transition-state theory on optB88-vdW//r2SCAN+rVV10 (no better than guessing on published processes) run on bare Ru(0001) versus methylated amorphous SiO2 (a model of SiOCH), with 2.8 Si-CH3 and 1.4 OH per nm², initial uptake of bis(ethylcyclopentadienyl)ruthenium after the inhibitor 1,3-dimethylimidazol-2-ylidene (100 Pa; a layer with a one-molecule gap in each cell wherever it stays), precursor at 10 Pa (remark: r2SCAN+rVV10 missed its lab check on sticking probabilities; first steps on ideal surfaces, not a film's selectivity; one patch of a glass that a learned potential made; the limits are for a further step that takes 1 s or no time; the slab may have a lower form; this approach missed its lab check on selectivity; uptake on Ru(0001) is rough; uptake on SiOCH may be too high) finished: log10 uptake-rate ratio, Ru(0001) over SiOCH, at 150 °C (lower bound) = 9.9, upper limit of log10 of the uptake rate on Ru(0001) over that on SiOCH at 150 °C = 13.6